{"formula": "amorphous Ga-Zn-O with Ga:Zn = 1:2", "case": "O atom (bonded to 3 Zn; 3.28 Å from the defect) at interstitial H (charge -1; as H on metal; nearest metals Zn at 1.7 Å, Zn at 1.7 Å, Zn at 2.8 Å, Ga at 2.8 Å and Zn at 3.1 Å)", "xc": "r²SCAN", "remark": "not checked against measurements; a learned potential made the glass; usually not the lowest form at this charge; without the cell's charged background, about 0.2 eV higher per unit of positive charge; with the core hole its sign may differ", "initial-state O 1s core-level binding energy shift relative to the O average in the defect-free film [eV]": -0.71, "ΔEB(O 1s, initial state) with respect to the same site in the defect-free cell [eV]": -0.07}
{"formula": "gas-phase dissociation ReO2(NMe2) → ReO2 + NMe2", "xc": "r2SCAN-D4//ωB97X-D3(BJ)", "remark": "not checked against measurements", "ΔE_diss(0 K) [eV]": 4.34}
{"formula": "aqueous [Ti(C2H3O3)(OH)3(H2O)]", "case": "distorted octahedral, singlet, ligand bound by 1 alcohol OH and 1 carboxyl O, protonated at coordinated alcohol O; ligand, in any protonation state: glycolate", "xc": "B3LYP-D4/C-PCM with no outer waters", "length of the O–H bond to the most positive H atom [Å]": 0.970, "zero-point energy correction [kJ mol⁻¹]": 313.6, "titanium coordination number (CN)": 6}
{"formula": "Sr + Ir system (two neutral atoms in free space)", "case": "lowest electronic state identified", "xc": "scalar-relativistic r2SCAN", "highest occupied orbital eigenvalue εH at 0.35 Å [eV]": -4.51, "highest occupied orbital eigenvalue εH at 0.4 Å [eV]": -3.52, "highest occupied orbital eigenvalue εH at 0.45 Å [eV]": -1.90, "highest occupied orbital eigenvalue εH at 0.5 Å [eV]": -2.00, "highest occupied orbital eigenvalue εH at 0.6 Å [eV]": -2.44, "highest occupied orbital eigenvalue εH at 0.7 Å [eV]": -2.24}
{"formula": "PtI on the Si-terminated PtSi(011) surface (axes b < a < c)", "xc": "rev-vdW-DF2", "remark": "this method missed its lab check", "formation energy (reference species: Pt(s), HI(g), H2(g)) [eV]": -1.25}
{"formula": "hydroxylated wurtzite ZnO(0001) surface with 5.6 OH per nm² in bridge sites", "case": "N atom (in C6H18N3Sn; bonded to 2 C and Sn, and to Zn of the surface; one of 2 alike) of the adsorbed product of the step O-H* + Sn(NMe2)4 → O-Sn(NMe2)3* + HNMe2, surface concentration Γ = 0.92 nm⁻²", "xc": "HSE06 ΔSCF on r2SCAN+rVV10 geometries", "remark": "its lab check passed, but had no case like this; the slab has an unscreened polarization field; the slab's own field lowers the top's lines by roughly 0.2 eV against the substrate's; the product may have lower forms", "BE(N 1s) relative to E_vac of the surface prior to adsorption (single-line experimental calibration) [eV]": 401.14}
{"formula": "dissociation of adsorbed N2 into 2 adsorbed N atoms on Al/Co-terminated CoAl(110)", "xc": "rev-vdW-DF2", "remark": "this method missed its lab check", "forward barrier Ea,fwd, referenced to the adsorbed reactant [eV]": 2.13, "saddle-point energy with respect to the gaseous reactant [eV]": 1.19}
{"formula": "amorphous InGaZnO_x (In/Ga/Zn molar ratio 5/1/3)", "case": "O atom (bonded to 4 In; 3.91 Å from the defect) at an O vacancy holding one H (charge +1; as H on metal; the missing O was bonded to 3 In and 1 Ga; nearest metals Ga at 1.8 Å, In at 2.2 Å, In at 2.3 Å, In at 2.3 Å and In at 3.4 Å)", "xc": "r²SCAN", "remark": "not checked against measurements; a learned potential made the glass; without the cell's charged background, about 0.2 eV higher per unit of positive charge; with the core hole its sign may differ", "initial-state O 1s core-level binding energy shift relative to the O average in the defect-free film [eV]": 0.33, "ΔEB(O 1s, initial state) with respect to the same site in the defect-free cell [eV]": 0.23}
{"formula": "gas-phase reaction AlF2Cl → AlFCl + F", "xc": "ωB97M-V//PBE0-D3(BJ)", "remark": "not checked against measurements", "BDE_298 [kJ mol⁻¹]": 643.4, "Gibbs free energy change of the reaction at 298 K and 1 bar [kJ mol⁻¹]": 601, "Gibbs free energy change of the reaction at 500 K and 1 bar [kJ mol⁻¹]": 571, "Gibbs free energy change of the reaction at 700 K and 1 bar [kJ mol⁻¹]": 542}
{"formula": "zinc-blende BP", "sg": "F-43m", "case": "Mo on B's site, charge +1, 2 unpaired electrons, no free-carrier scattering, 1e20 defects/cm³", "xc": "PBEsol (partly with r2SCAN force constants) + T-matrix and Boltzmann transport", "remark": "the same calculation in r2SCAN missed its lab check on dopants that give free carriers; leaves out scattering by the defect's spin or reorientation; from a small supercell, whose images affect the defect strongly", "lattice contribution to the thermal conductivity at 200 K [W/(m·K)]": 179, "lattice contribution to the thermal conductivity at 400 K [W/(m·K)]": 101, "lattice contribution to the thermal conductivity at 600 K [W/(m·K)]": 76.9}
{"formula": "amorphous In-Zn oxide (In:Zn = 1:3)", "case": "O atom (bonded to 2 In and 2 Zn at 1.96 to 2.19 Å), defect-free, quenched sample 3", "xc": "LAK on r2SCAN geometries", "remark": "such values missed their lab check; a learned potential made the glass", "electric quadrupole coupling constant C_Q of the O-17 nucleus [MHz]": -1.79}
{"formula": "the aqueous cleavage of the Ge-H bond of Ge(GeH3)2(OH)-H (a cluster model of germanium) by water", "case": "3 further explicit waters, in pure water, direct path with no adduct", "xc": "r2SCAN-D4/SMD//B3LYP-D4", "remark": "this method missed its lab check; the change with temperature is unreliable; ωB97M-V's barriers for Ge and SiGe are far above those from measured etch rates", "common logarithm of the transition-state theory (TST) rate per bond per second in pure water at 80 °C": -8.4, "common logarithm of the transition-state theory (TST) rate per bond per second in pure water at 160 °C": -6.1}
{"formula": "pristine m-WO3(001)", "case": "ordered monolayer of the phosphonic acid C12H27O3P (R-PO(OH)2 → RPO3H* + H*, R = dodecyl, H* on a surface anion), Γ = 1.84 molecules nm⁻², 1/cell", "xc": "optB88-vdW on rev-vdW-DF2 geometries", "remark": "this kind of calculation missed its lab check; such changes were mostly too negative; protons moved, so the layer isn't quite the equation's product", "vacuum level shift ΔE_vac on coating, excluding band bending [eV]": -1.12}
{"formula": "gaseous ZrHF2", "case": "name: difluorohydridozirconium", "xc": "PBE0-D3(BJ)//ωB97X-D3(BJ)", "remark": "not checked against measurements", "ionisation energy (vertical) [eV]": 8.11, "adiabatic IP [eV]": 7.71, "electron affinity at the fixed neutral geometry [eV]": 0.70, "adiabatic electron affinity [eV]": 0.80, "vertical detachment energy of the anion [eV]": 0.87}
{"formula": "bare TiN(100) surface", "case": "reaction Ru(EtCp)(dmpd) → Ru(dmpd)* + EtCp* (Ru(EtCp)(dmpd) = (2,4-dimethylpentadienyl)(ethylcyclopentadienyl)ruthenium) at a full inhibitor layer of ethanol (bound by EtOH → C2H5O* + ½ H2; 6.7 per nm²), 10 Pa gas pressure, 1.78 nm² cell", "xc": "transition-state theory on r2SCAN+rVV10", "remark": "not checked against measurements; a surface atom is drawn up, over an unknown barrier; from a constrained structure, not a true saddle; with estimated vibrations", "Arrhenius activation energy at 250 °C, relative to the adsorbed state [eV]": 6.21, "log10 of the prefactor of the reaction from the adsorbed state in s⁻¹ at 250 °C": 13.9, "common logarithm of the forward reaction rate coefficient (per second, from the adsorbed state) at 250 °C": -45.9, "log10 of the fraction of impinging molecules that react at 250 °C": -60.7}
{"formula": "Cl-doped 2H-WS2 (P63/mmc, 6.25% of S sites substituted, 2.3×10²¹ cm⁻³)", "case": "bulk layered structure, periodically repeated neutral impurities, r2SCAN+rVV10 lattice of the pure host, spin-orbit coupling not included", "xc": "LAK on r2SCAN+rVV10 geometries", "remark": "not checked against measurements; one dopant per cell can't show mixed charge states; dopant states pin the Fermi level, so the carrier count is an estimate", "free electrons per dopant": 0.81}
{"formula": "clean (101) surface of anatase TiO2 with 3.4 O nm⁻² exchanged for F at a ratio of 2 F per O", "case": "simulation cell with a 1.16 nm² cross-section parallel to the surface", "xc": "r2SCAN+rVV10", "remark": "from a provisional projection", "average Ti-O back-bond ICOHP before surface modification (bonds that stay intact, surface Ti that receives 1 added F) [eV]": -3.76, "average Ti-O back-bond ICOHP after surface modification (unbroken bonds, surface Ti with 1 added F) [eV]": -4.35}
{"formula": "gaseous SiCl2(OH)2", "case": "name: dichlorodihydroxysilane", "xc": "ωB97M-V//ωB97X-D3(BJ)", "remark": "not checked against measurements", "ionisation energy (vertical) [eV]": 11.69, "adiabatic IP [eV]": 11.00, "adiabatic electron affinity [eV]": 0.09, "vertical detachment energy of the anion [eV]": 2.74}
{"formula": "gas-phase dissociative ionization e⁻ + Zn(SiMe3) → Zn + SiMe3⁺ + 2 e⁻", "xc": "r2SCAN-D4//ωB97X-D3(BJ)", "remark": "not checked against measurements", "thermochemical threshold at 0 K [eV]": 6.95}
{"formula": "aqueous cleavage of the B-N bond of B(OH)2-NHB(NH2)2 (a cluster model of boron nitride) by OH⁻", "case": "3 additional explicit water molecules, 1 M etchant, associative mechanism", "xc": "ωB97M-V/C-PCM//B3LYP-D4", "remark": "this method missed its lab check", "ΔG(separated reactants → product complex) at 25 °C [kJ mol⁻¹]": -17.1}
{"formula": "Al3Li intermetallic", "sg": "#221", "case": "Li on Al's site paired with one Al vacancy", "xc": "PBEsol + transition-state theory with r2SCAN vibrations", "remark": "the same calculation in r2SCAN missed its lab check on diffusion in compounds", "lg D of the migrating defect, D in cm² s⁻¹, 300 °C": -8.1}
{"formula": "NiAl intermetallic", "sg": "#221", "case": "slip by 1/2[1-11] on (110), normal strain of −3% across the plane (negative = compressive), σ⊥ held at the resulting value and its work included", "xc": "PBEsol on r2SCAN geometries", "remark": "not checked against measurements", "unstable SFE with both in-plane and out-of-plane relaxation [mJ/m²]": 915}
{"formula": "one tantalum atom incorporated on the iridium sublattice of IrSi at 0.6 Å below the silicon-terminated (011) face", "case": "indexed with b < a < c", "xc": "rev-vdW-DF2", "remark": "this method missed its lab check on pure metals", "substitution energy E_sub (Ta on the Ir site, elemental solid reference states) [eV]": 1.27, "segregation energy relative to the equivalent site 3.5 Å below the surface (negative if this site is favored) [eV]": 0.57}
{"formula": "Ti-site co-substituted SrTiO3 perovskite (1 Al + 1 Nb, 8-f.u. cell)", "case": "min-energy config. found, stress = 0, SG Pm, axes apc ≤ bpc ≤ cpc", "xc": "PBEsol on r2SCAN+rVV10 geometries", "remark": "this method missed its lab check", "high-frequency dielectric constant along a": 5.81, "optical dielectric constant along the b axis": 5.81, "optical dielectric constant along the c axis": 5.93}